First-principles data

Formula, Symmetry, Case, Functional, Vacuum work function [eV]
Co1 La4 Mg1, F4̄3m, "(100)-oriented surface, terminated by half a plane of Mg over La", DFT (r2SCAN), 3.0
S32 Zr23, P1, "(010)-oriented surface, terminated by S (out of Zr₆S₈) over Zr₄S₆ (out of Zr₅S₈) and S", DFT (r2SCAN), 4.5